With PBEsol, we obtain for ZnO with 8.33% cation-site Be doping in the layered-hexagonal (h-BN-type) phase, layers held planar (clamped to the wurtzite phase's (0001) plane at +1% biaxial strain, one quasi-random Zn44Be4O48 cell) (remark: not checked against measurements) an energy relative to the wurtzite film of 201.5 meV per formula unit. Calculations on layered hexagonal (held flat) AlN with O on 6.25% of the anion sites and compensating vacancies on 2.08% of the cation sites (clamped to the wurtzite phase's (0001) plane at +1% biaxial strain, Al47N45O3 cell) with r2SCAN+rVV10 (remark: not checked against measurements) yield an energy relative to the wurtzite film of 330.2 meV per formula unit. With LDA, we obtain for AlN with dual cation substitution by Ca (16.7%) and Ti (16.7%) in the layered-hexagonal (h-BN-type) phase, layers held planar (clamped to the wurtzite phase's (0001) plane at -3% biaxial strain, one quasi-random Al32Ca8Ti8N48 cell) (remark: not checked against measurements) an energy relative to the wurtzite film of 510.9 meV per formula unit. Calculations on ZnO with 8.33% cation-site Cd doping in the layered-hexagonal (h-BN-type) phase, layers held planar (clamped to the wurtzite phase's (0001) plane at 0% biaxial strain, one quasi-random Zn44Cd4O48 cell) with r2SCAN+rVV10 (remark: not checked against measurements) yield an energy relative to the wurtzite film of 242.2 meV per formula unit. Calculations on Si-doped layered hexagonal Al0.75Sc0.25N with charge-compensating cation vacancies (Si on 6.25%, vacancies on 2.08% of cation sites), layers held flat (clamped to the wurtzite phase's (0001) plane at -3% biaxial strain, one quasi-random Al32Sc12Si3N48 cell) with LDA (remark: not checked against measurements) yield an energy relative to the wurtzite film of 458.6 meV per formula unit. Calculations on AlN with dual cation substitution by Zn (16.7%) and Hf (16.7%) in the layered-hexagonal (h-BN-type) phase, layers held planar (clamped to the wurtzite phase's (0001) plane at -2% biaxial strain, one quasi-random Al32Zn8Hf8N48 cell) with r2SCAN (remark: not checked against measurements) yield an energy relative to the wurtzite film of 456.1 meV per formula unit. Calculations on ZnO with 8.33% cation-site Ca doping in the layered-hexagonal (h-BN-type) phase, layers held planar (clamped to the wurtzite phase's (0001) plane at +1% biaxial strain, one quasi-random Zn44Ca4O48 cell) with r2SCAN+rVV10 (remark: not checked against measurements) yield an energy relative to the wurtzite film of 171.1 meV per formula unit.